## corundum (alumina), hafnium–vacancy defect pair (Hf_Al–V_O), charge -2, spin 1/2, about C1 symmetry, nucleus: O with 4 Al at 1.88 to 1.93 Å, 3.38 Å from the atom with the most spin
PBEsol on HSE06 geometries results
isotropic ¹⁷O hyperfine coupling a: -32.0 MHz
axial ¹⁷O hyperfine coupling b (A∥ = a + 2b): -2.96 MHz
net spin on the atom (in its Voronoi cell): 0.029 electrons

## baddeleyite (zirconia), strontium substituting for zirconium (Sr_Zr), charge -1, spin 1/2, about C1 symmetry, nucleus: O with 1 O at 2.09 Å and 4 Zr at 2.20 to 2.44 Å, 2.09 Å from the atom with the most spin
HSE results
remark: this charge is never the stable one
isotropic ¹⁷O hyperfine coupling a: -79.4 MHz
axial ¹⁷O hyperfine coupling b (A∥ = a + 2b): -67.2 MHz
quadrupole coupling eQVzz/h of ¹⁷O: -6.41 MHz
field-gradient asymmetry η: 0.04
net spin on the atom (in its Voronoi cell): 0.413 electrons
net s spin on the atom (in its PAW sphere): 0.012 electrons